Computed values

Compound  Theory  Remark  Result
melt-quenched amorphous Te65Ge21S14  r2SCAN+rVV10  a learned potential made the glass  density 5.001 g/cm³; Young's modulus 19.562 GPa; mean coordination 2.527; mean bond length 2.609 Å; formation energy -0.001 eV/atom
melt-quenched amorphous ZrO2-La2O3-TiO2-SiO2 (molar ratio 60.9:14.9:13.8:10.3)  r2SCAN+rVV10  a learned potential made the glass  mean Born charge (La) 4.32 e; mean Born charge (O) -2.48 e; mean Born charge (Si) 3.42 e; mean Born charge (Ti) 4.60 e; mean Born charge (Zr) 5.01 e
amorphous Al62Y25Sr13 oxide  r2SCAN+rVV10  a learned potential made the glass  harmonic heat capacity (100 K) 0.219 J/(g K); harmonic heat capacity (150 K) 0.344 J/(g K); harmonic heat capacity (200 K) 0.445 J/(g K); harmonic heat capacity (250 K) 0.525 J/(g K); harmonic heat capacity (300 K) 0.586 J/(g K); harmonic heat capacity (400 K) 0.668 J/(g K)
melt-quenched amorphous BaO-ZnO-SiO2 (molar ratio 45:32:23)  r2SCAN+rVV10  a learned potential made the glass  Cahill-Pohl minimum thermal conductivity at 300 K 0.65 W/(m K); Cahill-Pohl minimum thermal conductivity at high temperature 0.69 W/(m K); longitudinal speed of sound 4.07 km/s; transverse speed of sound 1.99 km/s